DFT results

formula	symmetry	functional	result	lab value
HfZr2TiN4	P2/m	DFT-r2SCAN	nearest-neighbour Ti–N distance 2.20 Å; nearest-neighbour Hf–N distance 2.22 Å; nearest-neighbour Zr–N distance 2.27 Å	-
Cs₂S₂Te	Cmc2₁	r2SCAN+rVV10 shifted to the HSE06 gap	n(0) 2.21; high-frequency dielectric constant 4.90; refractive index n (λ = 589 nm) 2.51; long-wavelength birefringence 0.414; Δn(589 nm) 0.664; direct-transition absorption onset at α = 1 × 10⁴ cm⁻¹ 2.16 eV	-
CuGa₅Mo₂	P4̄m2	DFT-r2SCAN	lightness in the CIE L*a*b* color space 76; a* coordinate in CIELAB color space 0.00; CIELAB b* 0.00; metric chroma C*ab 0.00	-
AgBa₃O₉Te₂	P3̄m1	DFT-r2SCAN	formation energy from the elements -1.95 eV per atom	-
Al₂Ba₂CuF₁₄Mn	C2/c	r2SCAN+U	main component Vzz of the EFG tensor at Ba 4.32 ×10²¹ V/m²; asymmetry parameter of the electric field gradient at Ba 0.86; Ba NQCC (absolute value) 24.7 MHz; highest nuclear quadrupole resonance frequency of barium 13.8 MHz; main component Vzz of the EFG tensor at Cu -20.8 ×10²¹ V/m²; asymmetry parameter of the electric field gradient at Cu 0.62	-
Br₆HgThTl₂	R3	r2SCAN shifted to the HSE06 gap + SOC	refractive index at 589 nm (E ⊥ c) 2.02; refractive index along the c axis at 589 nm 2.12	-
Ce₂N₂Se	P6₃/mmc	r2SCAN + SOC	r2SCAN band gap with spin-orbit coupling 1.06 eV	-
B₃BaPt₆	P1	DFT-r2SCAN	formation energy from the elements -0.46 eV per atom	-
Cu₅Pd₅Sr₂	Pmmm	DFT-r2SCAN	unscreened Drude plasma energy 4.08 eV; minimum unscreened ħω_p over polarizations 3.44 eV; ħω of the lowest plasmon 7.86 eV; Q_LSP (−ε′/ε″) at 633 nm 0.12; percentage of solar radiation absorbed by an opaque slab 42 %; VLT (10 nm film) 22 %	-
C16H7CuN9	P-1	r2SCAN+rVV10	valence-band effective DOS at room temperature 2.4e+20 cm^-3; energy separation to the next valence band of the same spin 0.17 eV; splitting between the highest spin-up and highest spin-down valence states 0.02 eV	-
AgBa₃Sr₄	P4/mmm	DFT-r2SCAN	formation energy from the elements -0.06 eV per atom	-
Mg2AuAlSe4	I-42m	DFT-HSE06	theoretical VBM–CBM gap 2.25 eV	-
Br₈KTcTl₂	P2/m	r2SCAN+rVV10	formation energy from the elements -0.86 eV per atom	-
In₃Ni	Pnma	DFT-r2SCAN	occupation n_3d per Ni atom 8.9; centroid of the occupied Ni 3d PDOS (EF = 0) -1.98 eV; occupation n_5s per In atom 1.1; centroid of the occupied In 5s PDOS (EF = 0) -5.50 eV; occupation n_5p per In atom 2.0; centroid of the occupied In 5p PDOS (EF = 0) -3.84 eV	-
Ba2Au2In3	C2/m	DFT-r2SCAN	mean Ba Bader volume 29.2 Å3; mean Au Bader volume 29.9 Å3; mean In Bader volume 28.2 Å3	-
K₂O₁₂Se₄Zn₃	C2/c	DFT-r2SCAN	bulk modulus B 31 GPa	-
Mn₂O₃	R3̄	r2SCAN+U	ab-plane hole mass 1.8 mₑ; hole effective mass along the c axis 2.0 mₑ	-
Ge₃PdSr	I4mm	DFT-r2SCAN	lightness in the CIE L*a*b* color space 75; a* coordinate in CIELAB color space 3; CIELAB b* -3; metric chroma C*ab 4	-
Ca₂K₃O₆W	C2/m	r2SCAN+U	formation energy from the elements -2.44 eV per atom	-
AgF	P6̄m2	DFT-HSE06	theoretical VBM–CBM gap 1.45 eV	AgF (phase not stated): band gap 2.8 eV (single crystal, indirect)
ThGe2	Cmmm	DFT-r2SCAN	ε2^inter(0.5 eV) 82; ε2^inter(0.75 eV) 62; ε2^inter(1 eV) 35; ε2^inter(1.25 eV) 26; ε2^inter(1.5 eV) 21; ε2^inter(2 eV) 17	-
FeGa₂Ir₂MgTi₂	P4̄m2	DFT-r2SCAN	D(EF) 0.46 per eV per atom	-
Mn₂RhTe₆	P3̄1m	r2SCAN+rVV10	plasma frequency ωp 2.63 eV; rms band velocity at the Fermi level 5.24 ×10⁵ m/s; electrical resistivity times electron MFP 39.6 ×10⁻¹⁶ Ω m²; ωp,min 2.33 eV; plasma frequency along the direction where it is highest 2.77 eV; best-axis ρλ 36.5 ×10⁻¹⁶ Ω m²	-
Ti2RhPt	P4/mmm	DFT-r2SCAN	ρλ product along the least favorable axis 10.7 ×10⁻¹⁶ Ω m²	-
Ta12P7	P-6	DFT-r2SCAN	absorption cross section per particle volume (C_abs/V) for a small sphere immersed in water, 400 to 700 nm 11 μm²/μm³; absorption cross section per particle volume (C_abs/V) for a small sphere immersed in water, 700 to 1350 nm 3.2 μm²/μm³	-
Al₈Ca₃La	R3m	DFT-r2SCAN	V/N 21.5 Å³/atom	-
Na3AgBr4	Pm-3m	r2SCAN+rVV10	mean atoms-in-molecules (AIM) charge on Na 0.87 e; mean atoms-in-molecules (AIM) charge on Ag 0.52 e; mean atoms-in-molecules (AIM) charge on Br -0.78 e	-
Rb3(AsF6)F	P4/mbm	DFT-r2SCAN	V/N 17.8 Å³/atom	-
PrHIBr	P-3m1	r2SCAN+rVV10 shifted to the HSE06 gap	refractive index at 589 nm (E ⊥ c) 2.30; refractive index along the c axis at 589 nm 2.23	-
SrZn₂	P6₃/mmc	DFT-r2SCAN	plasma frequency ωp 4.04 eV; rms band velocity at the Fermi level 5.43 ×10⁵ m/s; electrical resistivity times electron MFP 17.5 ×10⁻¹⁶ Ω m²; ωp,min 3.60 eV; plasma frequency along the direction where it is highest 4.24 eV; best-axis ρλ 16.5 ×10⁻¹⁶ Ω m²	-
CdGaNO	Pca2₁	DFT-r2SCAN	main component Vzz of the EFG tensor at Cd -11.5 ×10²¹ V/m²; asymmetry parameter of the electric field gradient at Cd 0.32; main component Vzz of the EFG tensor at Ga 5.78 ×10²¹ V/m²; asymmetry parameter of the electric field gradient at Ga 0.06; Ga NQCC (absolute value) 23.9 MHz; highest nuclear quadrupole resonance frequency of gallium 11.9 MHz	-
C₂MnN₂S₂	C2/m	r2SCAN+rVV10	rate of change of the band gap with pressure -130 meV/GPa; theoretical volumetric deformation potential of the energy gap 2.49 eV; theoretical hydrostatic deformation potential of the lowest direct gap (dE/d ln V) 2.25 eV; normalized volume derivative of the magnetic moment, (V/M)(dM/dV) 0.05; bulk modulus of elasticity 19.2 GPa	-